Calculated properties

crystal; space group; system; method; remark; surface formation energy [J m⁻²]
TlFeF6; R-3; (01-15) surface; r²SCAN+U; -; 0.52
(HI)(I2); P21/c; (010) surface; r²SCAN+rVV10; perhaps lowered by a distortion; 0.13
orthorhombic Mn2Pd5Zn(2 0 1) slab; Pbam, No. 55; -; r²SCAN; -; 1.53
ScTi2N3; P-3m1; (01-12) surface; r²SCAN; -; 1.46
monoclinic BaSrSiO4(1 0 -1) slab; P2_1/m, No. 11; -; r²SCAN+rVV10; -; 0.62
orthorhombic Zr2ZnC(0 4 1) slab; Cmcm, No. 63; -; r²SCAN; -; 1.94
orthorhombic TiNiGe(1 0 1) slab; Pnma, No. 62; spin polarization neglected; r²SCAN; -; 2.06
anticotunnite cesium selenide(0 1 1) slab; -; -; r²SCAN; -; 0.19